Simulation summary

Within DFT-PBEsol, LiHg6Cd (P4/mmm) is found to have an energy of formation of -0.13 eV/atom.
Hf2WVO8 (C2/m) was studied in MACE-MPA-0 (machine-learned potential), where its lowest optical phonon at the zone centre (negative if imaginary) equals -95.78 cm⁻¹.